When aqueous [LaCl(H2O)7]²⁺ (square antiprismatic, singlet) is calculated with B3LYP-D4/C-PCM with 12 explicit outer waters (remark: a species may have a lower form), the d_avg(La–Cl) is 3.000 Å, the average La–O distance to the coordinated water molecules is 2.642 Å, the number of solute–outer water hydrogen bonds with the solute as donor is 14 and the count of accepted hydrogen bonds from outer-sphere water is 6.